Formula; Case; Method; Remark; Result
bare monoclinic HfO2(-111); Si atom (bonded to 4 F, and to O of the surface) of intact adsorbed SiF4, coverage 0.76 per nm²; PBEsol ΔSCF on r2SCAN+rVV10 geometries; "not checked against measurements; at best metastable, as a reacted form is lower"; XPS chemical shift of Si 2p3/2 vs. Si bonded to 4 F in SiF4(g) -2.97 eV
clean β-Si3N4(0001) surface; "Si atom (in C6H14NSi; bonded to 2 H and N, and to N of the surface) of reacted SiH3(NiPr2) (split into C6H14NSi (on N and Si), H (on Si) and 2 × H (on N)), adsorption density 0.67 nm⁻²"; HSE06 ΔSCF on r2SCAN+rVV10 geometries; "not checked against measurements; the surface is metastable, as it has a lower form; other products may be lower"; Si 2p3/2 core-level shift (CLS) referenced to Si coordinated by 3 H and N in gas-phase SiH3(NiPr2) 0.08 eV